half-monolayer (2×1) phase of O in triply coordinated sites on W(110), surface W atom (bonded to O and 10 W, and to N of the adsorbate; 1.0 Å below the adsorbate-free surface's top heavy atom; one of 2 alike) beside the adsorbed product of the step Hf(NMe2)4 → Hf(NMe2)3* + NMe2*, adsorbate coverage of 0.88 per nm² by RPBE ΔSCF on r2SCAN+rVV10 geometries (remark: its lab check passed, but had no case like this; the product may have lower forms) => W 4f7/2 core-level binding energy relative to EF (calibrated against one experimental peak) 31.52 eV, W 4f7/2 CLS relative to the substrate component 0.13 eV